Calculated properties

According to PBEsol ΔSCF on HSE06 geometries, a Ga atom (bonded to 3 O at 1.92 to 1.99 Å and 1 Hf at 3.13 Å; 1.5 Å from the defect's centre; 0.5 Å into the amorphous InGaZn4O7 from the interface) at an O vacancy (charge 0; 0.6 Å into the amorphous InGaZn4O7 from the interface) in a stack of a-HfO2/a-InGaZn4O7 stack (remark: atoms' shifts narrowly missed their lab check; one small model of the interface) has a ΔBE(Ga 2p) vs. the interior mean of defect-free amorphous InGaZn4O7 of -0.83 eV, an initial-state component of the Ga 2p binding-energy shift, referenced to the average peak position inside the pristine a-InGaZn4O7 of -0.14 eV and a ΔBE(Ga 2p), final-state component, w.r.t. avg. BE inside defect-free a-InGaZn4O7 of -0.69 eV.

At the HSE06 ΔSCF on r²SCAN geometries level, a Ga atom (neighbours O at 1.82, 1.84, 1.84 and 1.88 Å; nearest metal Ga at 3.08 Å) in amorphous 3:1:1 indium-gallium-zinc oxide (defect-free, quenched sample 6) (remark: not checked against measurements; a learned potential made the glass) shows a Ga 2p core-level binding energy shift relative to the Ga average in the defect-free film of -0.25 eV.